w-BN (space group P63mc), Ge substituting for B, 1 in 18 by GFN1-xTB (tight binding) (remark: doubtful) -> theoretical maximum gap around the Fermi energy 4.929 eV; vs measured: undoped BN (hexagonal, P63/mmc): band gap = 6.5 eV (approximate value)
SnGeN$_2$ (space group Ima2), (010) facet, film 3.9 angstroms in thickness by GGA-PBE -> theoretical minimum direct band gap 1.107 eV
tellurium (Te) (space group Pm$\bar{3}$m) by r²SCAN -> electronic density of states near the Fermi level (within about 0.2 eV) 0.513 states/eV per atom, mean magnitude of the group velocity on the Fermi surface 16.72 10⁵ m/s
Cd2HgZn2S5 (space group R3m), (11-20) surface, 8.0 Å film by GGA-PBEsol -> IP 6.0 eV